DFT (PBEsol) run on tetragonal HfZr₂N₃ (hafnium zirconium nitride) in I4/mmm, (001) surface plane, 20.6 Å slab (remark: doubtful: it includes the strain energy of another functional's geometry) finished: surface energy = 1.70 J/m²
DFT-LDA run on orthorhombic LiHS in Ama2, point defect Pb_Li, substituted fraction x = 1/16 finished: total spin moment per cell = 1 μB, largest atomic spin magnetic moment = 0.220 μB
r2SCAN meta-GGA run on monoclinic HfGeZrTiO₈ in Pm finished: me* = 1.00 m0
DFT-LDA run on tetragonal ordered Sc₀.₆In₀.₄N in I4/mmm finished: theoretical Eg^dir = 0.456 eV
DFT (PBEsol) run on hexagonal SrFCl(112̄0) in P6₃/mmc, 4.1 Å slab finished: average nearest-neighbour interatomic distance = 2.505 angstrom, distance between the top and bottom atomic planes of the slab = 2.533 angstrom, minimum interatomic distance = 2.272 angstrom
PBE0@PBE run on 4H-SiC(101̄0), 10.7-Å-thick slab passivated with hydrogen finished: electron affinity = 1.75 eV
PET-OMat-S (machine-learned potential) run on tetragonal intermetallic IrPtAl₂ in P4/mmm, point defect Ir_Al⁰, 32-atom supercell, referenced to the pure elements finished: E_f = 2.10 eV
r2SCAN+rVV10 run on trigonal ordered MoS₁.₅Te₀.₅ in P3m1, point defect V_S⁰ (site 2 of 3), 24 atoms per supercell (remark: doubtful) finished: total spin moment per cell = 0.125 μB, largest atomic spin magnetic moment = 0.038 μB